Computed values

[r²SCAN] Ba(NO3)Cl (Pnma): magnitude of CQ(N) = 0.191 MHz, highest NQR transition frequency for N = 0.159 MHz, electric field gradient Vzz at Cl = 0.50 ×10²¹ V/m², EFG asymmetry parameter η at the Cl site = 0.86, magnitude of CQ(Cl) = 0.995 MHz, highest NQR transition frequency for Cl = 0.555 MHz